Computed values

Compound & System & Theory & Remark & Excess s-electron population in the atomic sphere over that of the same atom in the absence of the defect \\
\hline
amorphous InGaZnO4 & Ga atom (with a share of the trapped electrons; neighbours O at 1.88, 1.91 and 2.15 Å; nearest metal Zn at 2.43 Å; 2.56 Å from the defect) at interstitial H (charge -1; as a hydroxyl; nearest metals In at 2.5 Å, Ga at 2.6 Å, Ga at 2.7 Å, In at 2.8 Å and Ga at 2.9 Å) & r2SCAN & a learned potential made the glass; metals trap two of the electrons, and in HSE06 such forms are almost never as stable as charge +1 & 0.15 \\